diamond (carbon), B substitutional neighboring a Be substitutional (B(C)–Be(C)), charge 0, spin 1/2, about Cs symmetry, nucleus: C with 4 C at 1.53 to 1.56 Å, 2.43 Å from the atom with the most spin | HSE06 (remark: probably depends on the cell's size) | ¹³C hyperfine tensor eigenvalue with the smallest absolute value 7.29 MHz | principal ¹³C hyperfine coupling constant of intermediate magnitude 7.55 MHz | ¹³C hyperfine principal value A_zz (largest in magnitude) 21.6 MHz | part of the ¹³C hyperfine constant a_iso due to core-electron spin polarization -5.02 MHz
4H-SiC in P63mc, Al on Si's site next to Si on C's site, 4H polytype, charge 0, spin 1/2, on the quasi-cubic site of C and the quasi-cubic site of Si, about C3v symmetry, nucleus: C with 4 Si at 1.92 to 1.93 Å, 4.9 Å from the atom with the most spin | HSE06 | ¹³C hyperfine tensor eigenvalue with the smallest absolute value 11.6 MHz | principal ¹³C hyperfine coupling constant of intermediate magnitude 11.6 MHz | ¹³C hyperfine principal value A_zz (largest in magnitude) 12.2 MHz | part of the ¹³C hyperfine constant a_iso due to core-electron spin polarization 0.35 MHz